Simulation summary

PdBa2O2F2 (I4/mmm) was studied in revTPSS, where its N(E) within ~0.2 eV of EF equals 0.507 states/eV per atom.
Within HSEsol, HfNb2P (Cmcm) (at 20 GPa) is found to have a N(E) within ~0.2 eV of EF of 0.314 states/eV per atom.
GaNiPtCo (P4/nmm) was studied in PBEsol+SOC, where its N(E) within ~0.2 eV of EF equals 0.976 states/eV per atom, its largest atomic spin magnetic moment equals 1.156 Bohr magnetons and its maximum on-site orbital magnetic moment (absolute value) equals 0.059 Bohr magnetons.
Within WC, RuSr3O6 (C2/m) is found to have a N(E) within ~0.2 eV of EF of 0.486 states/eV per atom, a spin polarization near the Fermi level of 93.90 % and a largest atomic spin magnetic moment of 1.220 Bohr magnetons.
AgTa (Cmme) was studied in r2SCAN, where its N(E) within ~0.2 eV of EF equals 0.682 states/eV per atom, its mean carrier speed at the Fermi energy equals 4.684 10⁵ m/s, its polycrystalline shear modulus in the Voigt-Reuss-Hill approximation equals 42.46 GPa, its modulus of elasticity (Hill average) equals 116.2 GPa, its Voigt-Reuss-Hill Poisson ratio ν_VRH equals 0.369 and its longitudinal sound speed in the polycrystalline material equals 3.872 km s⁻¹.
Within HSE06, Ga4Fe5Mn (P4/mmm) is found to have a N(E) within ~0.2 eV of EF of 0.328 states/eV per atom, a spin polarization near the Fermi level of -30.28 % and a largest atomic spin magnetic moment of 3.354 Bohr magnetons.
NpIr2Si2 (P4/nmm) (+2.25% uniaxial strain along [001]) was studied in PBEsol (remark: not the ground state), where its N(E) within ~0.2 eV of EF equals 1.891 states/eV per atom, its spin polarization near the Fermi level equals 74.15 %, its largest atomic spin magnetic moment equals 3.312 Bohr magnetons, its elastic strain energy equals 5.208 meV per atom and its uniaxial stress (+ tensile, − compressive) equals 4.359 GPa.
NbS (P-6m2) (+1.5% uniaxial strain along [1-100]) was studied in LDA (VWN), where its N(E) within ~0.2 eV of EF equals 0.632 states/eV per atom and its mean carrier speed at the Fermi energy equals 5.540 10⁵ m/s.
diiron silicide (P-3m1) (+1% biaxial strain in the (0001) plane) was studied in LDA, where its N(E) within ~0.2 eV of EF equals 0.636 states/eV per atom, its spin polarization near the Fermi level equals 38.73 %, its largest atomic spin magnetic moment equals 2.394 Bohr magnetons, its E_MAE (easy axis > 0) equals -0.055 meV per atom, its magnetocrystalline anisotropy energy per unit volume (positive values favor an easy axis) equals -0.862 MJ/m³ and its local orbital moment on the most magnetic species equals 0.012 Bohr magnetons.
Within BLYP, Pb4In2CuAu (P3m1) (remark: doubtful) is found to have a N(E) within ~0.2 eV of EF of 0.440 states/eV per atom.
Within PBEsol, In3Au3Ni3Co (P3m1) is found to have a N(E) within ~0.2 eV of EF of 0.701 states/eV per atom, a spin polarization near the Fermi level of -4.57 % and a largest atomic spin magnetic moment of 0.162 Bohr magnetons.
Cu2InSn (Amm2) was studied in PBEsol, where its N(E) within ~0.2 eV of EF equals 0.307 states/eV per atom, its mean carrier speed at the Fermi energy equals 11.43 10⁵ m/s, its polycrystalline shear modulus in the Voigt-Reuss-Hill approximation equals 34.84 GPa, its modulus of elasticity (Hill average) equals 92.50 GPa, its total-energy difference E − E_Pmmn equals 21.26 meV per atom and its Voigt-Reuss-Hill Poisson ratio ν_VRH equals 0.328.